r2SCAN+rVV10 run on polar orthorhombic Pca2_1 phase of ZrO₂ with 12.5% of its cations replaced by La clustered on neighbouring sites and 3.12% of its O sites vacant for charge compensation, stress-free, Zr28La4O62 cell (remark: the polar phase is strongly distorted) finished: mean atomic charge of La from Bader analysis = 2.14 e, mean atomic charge of Zr from Bader analysis = 2.68 e, mean atomic charge of O from Bader analysis = -1.35 e
r2SCAN+rVV10 run on antipolar Pbca ZrO₂ co-doped with 6.25% La and 3.12% Ti on the cation sublattice and charge-compensated by 1.56% vacancies on the O sublattice, stress-free, one quasi-random Zr29La2TiO63 cell finished: mean atomic charge of La from Bader analysis = 2.14 e, mean atomic charge of Zr from Bader analysis = 2.68 e, mean atomic charge of Ti from Bader analysis = 2.35 e, mean atomic charge of O from Bader analysis = -1.34 e
r2SCAN+rVV10 run on tetragonal (P42/nmc) ZrO₂:La with La at a cation-site fraction of 6.25% and compensating V_O at an O-site fraction of 1.56%, clamped to the polar phase's (111) plane at +3% biaxial strain, in its own lowest orientation, one quasi-random Zr30La2O63 cell (remark: the tetragonal cell is distorted, and is tetragonal only on average) finished: mean atomic charge of La from Bader analysis = 2.16 e, mean atomic charge of Zr from Bader analysis = 2.68 e, mean atomic charge of O from Bader analysis = -1.35 e
r2SCAN+rVV10 run on antipolar Pbca-Hf₀.₅Zr₀.₅O₂ with 6.25% of the host cations replaced by lanthanum and 1.56% of the oxygen sites left vacant to compensate, clamped to the polar phase's (111) plane at 0% biaxial strain, in its own lowest orientation, one quasi-random Hf15Zr15La2O63 cell finished: mean atomic charge of La from Bader analysis = 2.14 e, mean atomic charge of Hf from Bader analysis = 2.73 e, mean atomic charge of Zr from Bader analysis = 2.68 e, mean atomic charge of O from Bader analysis = -1.36 e